First-principles data

formula & space group & functional & electron occupation of the 4p subshell per rubidium atom & mean energy of the filled rubidium 4p states measured from the valence band edge [eV] & electron occupation of the 5d subshell per tantalum atom & mean energy of the filled tantalum 5d states measured from the valence band edge [eV] & electron occupation of the 2p subshell per oxygen atom & mean energy of the filled oxygen 2p states measured from the valence band edge [eV] \\
\hline
Rb$_{3}$TaO$_{4}$ & No. 62 & DFT (r2SCAN) & 6.0 & -9.14 & 2.6 & -2.08 & 5.0 & -1.07 \\